According to r²SCAN, an In atom (bonded to 5 O; to 6 O without the defect; 3.32 Å from the defect) at an O vacancy holding two H (charge 0; as two H on metals; the missing O was bonded to 3 In and 1 Ga; nearest metals In at 2.1 Å, Ga at 2.2 Å, In at 2.3 Å, In at 2.4 Å and In at 3.3 Å) in amorphous In-Ga-O with In:Ga = 3:1 (remark: such values missed their lab check, which had only other elements; a learned potential made the glass; the sign means little, as η is near 1) has a ¹¹⁵In NQCC (C_Q) of 193 MHz and a quadrupolar asymmetry parameter ηQ of 0.96. At the r²SCAN level, an In atom (bonded to 6 O; 3.06 Å from the defect) at interstitial H (charge -1; as H on metal; nearest metals In at 1.8 Å, In at 2.1 Å, In at 2.8 Å, In at 3.1 Å and In at 3.2 Å) in amorphous In-Zn-O with In:Zn = 5:1 (remark: such values missed their lab check, which had only other elements; a learned potential made the glass; usually not the lowest form at this charge) shows a ¹¹⁵In NQCC (C_Q) of 182 MHz and a quadrupolar asymmetry parameter ηQ of 0.45. According to LAK on r2SCAN geometries, an In atom (bonded to 6 O at 2.11 to 2.33 Å) in amorphous In-Zn-O with In:Zn = 2:1 (sample 4, generated by quenching, no defect introduced) (remark: such values missed their lab check, which had only other elements; a learned potential made the glass) has a ¹¹⁵In NQCC (C_Q) of 82 MHz. According to r2SCAN with semicore states, an In atom (bonded to 5 O at 2.07 to 2.18 Å) in amorphous In-Ga-O with In:Ga = 1:1 (sample 7, generated by quenching, no defect introduced) (remark: such values missed their lab check, which had only other elements; a learned potential made the glass) has a ¹¹⁵In NQCC (C_Q) of 241 MHz. At the HSE06 on r2SCAN geometries level, an In atom (bonded to 7 O; 2.80 Å from the defect) at interstitial H (charge +1; as a hydroxyl; nearest metals In at 2.3 Å, In at 2.5 Å, In at 2.8 Å, In at 2.8 Å and In at 2.8 Å) in amorphous In-Ga oxide (In:Ga = 2:1) (remark: such values missed their lab check, which had only other elements; a learned potential made the glass) shows a ¹¹⁵In NQCC (C_Q) of 255 MHz. At the r²SCAN level, an In atom (bonded to 5 O; to 6 O without the defect; 2.63 Å from the defect) at an O vacancy holding one H (charge -1; as H on metal; the missing O was bonded to 4 In; nearest metals In at 2.1 Å, In at 2.1 Å, In at 2.5 Å, In at 2.6 Å and In at 2.8 Å) in amorphous phase of In-Ga-Zn-O with 3:1:1 cation stoichiometry (remark: such values missed their lab check, which had only other elements; a learned potential made the glass; it may ionize in a larger cell; metals trap two of the electrons, and in HSE06 such forms are almost never as stable as charge +1) shows a ¹¹⁵In NQCC (C_Q) of 228 MHz and a quadrupolar asymmetry parameter ηQ of 0.58. At the r²SCAN level, an In atom (bonded to 5 O; to 4 O without the defect; 3.92 Å from the defect) at interstitial H (charge -1; as H on metal; nearest metals Zn at 1.6 Å, In at 2.2 Å, Zn at 2.4 Å, In at 3.1 Å and Zn at 3.1 Å) in amorphous In-Zn-O with In:Zn = 1:2 (remark: such values missed their lab check, which had only other elements; a learned potential made the glass; usually not the lowest form at this charge) shows a ¹¹⁵In NQCC (C_Q) of 150 MHz and a quadrupolar asymmetry parameter ηQ of 0.74. According to HSE06 on r2SCAN geometries, an In atom (bonded to 6 O; 3.04 Å from the defect) at interstitial H (charge -1; as a hydroxyl; nearest metals Zn at 2.3 Å, In at 2.5 Å, Ga at 2.8 Å, In at 3.0 Å and Zn at 3.2 Å) in amorphous In-Ga-Zn oxide (In:Ga:Zn = 5:1:6) (remark: such values missed their lab check, which had only other elements; a learned potential made the glass; it may ionize in a larger cell; metals trap two of the electrons, and in HSE06 such forms are almost never as stable as charge +1; includes a lasting rearrangement of the glass) has a ¹¹⁵In NQCC (C_Q) of 106 MHz. At the HSE06 on r2SCAN geometries level, an In atom (neighbours O at 2.18, 2.19, 2.30, 2.37 and 2.45 Å; H at 1.72 Å; nearest metal Ga at 3.10 Å; 1.72 Å from the defect) at an O vacancy with one H 3.2 Å away (charge -1; as H on metal; the missing O was bonded to 2 In, 1 Ga and 1 Zn; the metals nearest to the vacant site are Ga at 1.5 Å, In at 1.9 Å, In at 2.1 Å, Ga at 3.7 Å and In at 3.8 Å) in amorphous phase of In-Ga-Zn-O with 4:1:1 cation stoichiometry (remark: such values missed their lab check, which had only other elements; a learned potential made the glass; it may ionize in a larger cell; metals trap two of the electrons, and in HSE06 such forms are almost never as stable as charge +1; includes a lasting rearrangement of the glass) shows a ¹¹⁵In NQCC (C_Q) of -427 MHz and a quadrupolar asymmetry parameter ηQ of 0.41. According to r²SCAN, an In atom (bonded to 5 O; to 4 O without the defect; 3.14 Å from the defect) at an O vacancy with one H 2.3 Å away (charge -1; as H on metal; the missing O was bonded to 3 In; the metals nearest to the vacant site are In at 1.5 Å, In at 1.9 Å, In at 2.3 Å, In at 3.1 Å and In at 3.5 Å) in amorphous phase of In-Ga-Zn-O with 10:1:1 cation stoichiometry (remark: such values missed their lab check, which had only other elements; a learned potential made the glass; it may ionize in a larger cell; metals trap two of the electrons, and in HSE06 such forms are almost never as stable as charge +1) has a ¹¹⁵In NQCC (C_Q) of 258 MHz and a quadrupolar asymmetry parameter ηQ of 0.64. At the r²SCAN level, an In atom (bonded to 6 O; 3.67 Å from the defect) at an O vacancy (charge 0; the missing O was bonded to 2 In and 2 Zn; nearest metals Zn at 1.5 Å, In at 1.9 Å, In at 2.0 Å, Zn at 2.9 Å and Zn at 3.5 Å) in amorphous In-Ga-Zn oxide (In:Ga:Zn = 5:1:3) (remark: such values missed their lab check, which had only other elements; a learned potential made the glass; the structure isn't a minimum in HSE06) shows a ¹¹⁵In NQCC (C_Q) of -239 MHz and a quadrupolar asymmetry parameter ηQ of 0.50. According to r²SCAN, an In atom (bonded to 5 O; 3.46 Å from the defect) at an O vacancy holding one H (charge +1; as H on metal; the missing O was bonded to 1 In, 1 Ga and 2 Zn; nearest metals In at 2.0 Å, Zn at 2.1 Å, Zn at 2.3 Å, Ga at 2.5 Å and In at 3.6 Å) in amorphous phase of In-Ga-Zn-O with 3:2:1 cation stoichiometry (remark: such values missed their lab check, which had only other elements; a learned potential made the glass; includes a lasting rearrangement of the glass) has a ¹¹⁵In NQCC (C_Q) of -189 MHz and a quadrupolar asymmetry parameter ηQ of 0.71.